DFT results

[DFT-r2SCAN] Ta2WCo9 (space group P4/mmm): avg. Bader charge (Ta) = 1.27 e, avg. Bader charge (W) = 0.75 e, avg. Bader charge (Co) = -0.37 e
[DFT-r2SCAN] Rh2IrAu (space group P4/mmm): average volume per atom = 14.8 A^3/atom
[DFT-r2SCAN] tetragonal Fr2In3 (space group I4/mmm): electronic density of states N(EF) with SO coupling = 0.06 per eV per atom
[DFT-r2SCAN] Y6RhO12 (space group R-3): C15 = 5.0 GPa
[DFT-r2SCAN] tetragonal In6Sn2Sr (space group P4/mmm): interband contribution to ε2 at 3 eV = 10, interband contribution to ε2 at 5 eV = 2.2
[DFT-r2SCAN] Hf2C (space group R-3m): N(EF) = 0.65 per eV per atom
[DFT-r2SCAN] Ca2PtCu4Ge3 (space group P-4m2): interband contribution to ε2 at 3 eV = 7.2, interband contribution to ε2 at 5 eV = 6.4
[r2SCAN+rVV10] trigonal CaCl6KRu (space group P-31c): net magnetic moment μ = 0.00 μB per atom
[DFT-r2SCAN] Fr3NaCd2F9 (space group P-3m1): (ρλ)_max (worst transport axis) = 336 ×10⁻¹⁶ Ω m², spin polarization of the current = -100 %
[r2SCAN+rVV10] FrHgCmSe3 (space group Cmcm): m*_DOS (electrons) = 0.27 mₑ, effective density of states at the conduction band edge at 300 K = 3.5e+18 per cm³, energy difference from the first conduction band to the next with the same spin = 0.72 eV, hole effective mass = 0.98 mₑ, hole density-of-states effective mass = 1.4 mₑ, valence band effective density of states Nv at 300 K = 4.3e+19 per cm³
[r2SCAN+rVV10] monoclinic BaCs2I4 (space group C2/m): formation enthalpy = -1.89 eV per atom
[r2SCAN+rVV10] rhombohedral Cd4MgSe5 (space group R3m): electron mass m* in the basal (ab) plane = 0.12 mₑ, electron effective mass along the c axis = 0.14 mₑ